Calculated properties

Compound & Symmetry & Method & Calculated direct band gap [eV] \\
\hline
RbBa2TaO5 & No. 71 & HSE06 & 4.860 \\